We ran DFT-PBEsol on NbW2Mo3 (C2/m) (-1.6% biaxial strain in the (001) plane) and found that its density of states within about 0.2 eV of the Fermi energy is 0.469 states/eV per atom.
When MnFe2 (Fmmm) (+3% shear strain between [001] and [100]) is calculated with LAK, the density of states within about 0.2 eV of the Fermi energy is 0.734 states/eV per atom, the Fermi velocity averaged over the Fermi surface is 3.944 10⁵ m/s, the spin polarization ratio near the Fermi energy is -55.32 % and the highest spin moment of any atom is 3.221 Bohr magnetons.
We ran DFT-PBEsol on NdO2 (Fm-3m) (at 4 GPa) and found that its density of states within about 0.2 eV of the Fermi energy is 2.924 states/eV per atom, its Fermi velocity averaged over the Fermi surface is 0.374 10⁵ m/s, its spin polarization ratio near the Fermi energy is 100 % and its highest spin moment of any atom is 2.251 Bohr magnetons.
When PbMoS4 (Cmmm) is calculated with DFT-PBEsol, the density of states within about 0.2 eV of the Fermi energy is 0.540 states/eV per atom, the spin polarization ratio near the Fermi energy is 11.74 % and the highest spin moment of any atom is 0.420 Bohr magnetons.
We ran DFT-PBEsol on RbKCu2 (Fm-3m) (at 2 GPa) and found that its density of states within about 0.2 eV of the Fermi energy is 0.107 states/eV per atom.
We ran MS2 on HfNbCN (P4/mmm) and found that its density of states within about 0.2 eV of the Fermi energy is 0.347 states/eV per atom and its Fermi velocity averaged over the Fermi surface is 8.202 10⁵ m/s.
We ran AM05 on orthorhombic platinum silicide (+3% biaxial strain in the (001) plane, other dimensions held) and found that its density of states within about 0.2 eV of the Fermi energy is 0.255 states/eV per atom.
We ran DFT-r2SCAN on NbCu (P4/mmm) and found that its density of states within about 0.2 eV of the Fermi energy is 0.802 states/eV per atom, its Fermi velocity averaged over the Fermi surface is 5.542 10⁵ m/s, its G_H is 54.46 GPa, its E_VRH is 147.9 GPa, its elastic stiffness constant C11 is 238.0 GPa and its elastic stiffness constant C12 is 143.7 GPa.
We ran DFT-PBE on CuIn4 (C2/m) (at 3 GPa) and found that its density of states within about 0.2 eV of the Fermi energy is 0.442 states/eV per atom.
We ran DFT-PBEsol on HgGeSb2 (R3m) (+0.8% uniaxial strain along [0001]) and found that its density of states within about 0.2 eV of the Fermi energy is 0.331 states/eV per atom, its E(ε) − E(0) is 0.339 meV per atom and its uniaxial tensile stress (negative in compression) is 0.389 GPa.
We ran DFT-PBEsol on CoPdFe (P-3m1) and found that its density of states within about 0.2 eV of the Fermi energy is 0.933 states/eV per atom, its spin polarization ratio near the Fermi energy is -64.36 % and its highest spin moment of any atom is 2.828 Bohr magnetons.
When Ni3Cu3Sn2 (Pmm2) is calculated with DFT-r2SCAN, the density of states within about 0.2 eV of the Fermi energy is 0.492 states/eV per atom.
When cubic trivanadium silicide (at 12 GPa) is calculated with BLYP, the density of states within about 0.2 eV of the Fermi energy is 1.578 states/eV per atom.
We ran DFT-r2SCAN on PbSiC2 (Pmm2) and found that its density of states within about 0.2 eV of the Fermi energy is 0.291 states/eV per atom and its Fermi velocity averaged over the Fermi surface is 8.282 10⁵ m/s.
When AgInBi (Imm2) is calculated with DFT-PBE, the density of states within about 0.2 eV of the Fermi energy is 0.418 states/eV per atom and the Fermi velocity averaged over the Fermi surface is 9.985 10⁵ m/s.
We ran DFT (LDA) on monoclinic tantalum ditelluride (C2/m) (+2.4% biaxial strain in the (001) plane, other dimensions held) and found that its density of states within about 0.2 eV of the Fermi energy is 0.410 states/eV per atom.
When Ru7Co (Amm2) (+0.5% uniaxial strain along [001]) is calculated with DFT (LDA), the density of states within about 0.2 eV of the Fermi energy is 0.945 states/eV per atom.
When a freestanding sheet of Nb2S3Se (+2.4% biaxial strain in its plane) is calculated with DFT-PBEsol, the density of states within about 0.2 eV of the Fermi energy is 0.844 states/eV per atom, the E(ε) − E(0) is 14.50 meV per atom and the average in-plane stress (tensile positive) is 3.103 N/m.
We ran DFT-r2SCAN on Fe3Co3Si2 (R3m) (remark: doubtful) and found that its density of states within about 0.2 eV of the Fermi energy is 0.182 states/eV per atom and its spin polarization ratio near the Fermi energy is 94.32 %.
When TiTaWMo (Cmm2) (-0.8% biaxial strain in the (010) plane) is calculated with revTPSS, the density of states within about 0.2 eV of the Fermi energy is 1.009 states/eV per atom.
When CoNi3B2 (Fmm2) is calculated with DFT-r2SCAN, the density of states within about 0.2 eV of the Fermi energy is 0.579 states/eV per atom, the spin polarization ratio near the Fermi energy is -16.38 % and the highest spin moment of any atom is 1.342 Bohr magnetons.
We ran DFT-r2SCAN on HCoSe2 (Cmcm) and found that its density of states within about 0.2 eV of the Fermi energy is 0.282 states/eV per atom.
When Ti2TaCu3 (P3m1) (at 10 GPa) is calculated with DFT (LDA), the density of states within about 0.2 eV of the Fermi energy is 0.975 states/eV per atom.
When GdScFe4 (F-43m) is calculated with DFT-PBEsol, the density of states within about 0.2 eV of the Fermi energy is 0.989 states/eV per atom, the spin polarization ratio near the Fermi energy is -5.34 % and the highest spin moment of any atom is 6.646 Bohr magnetons.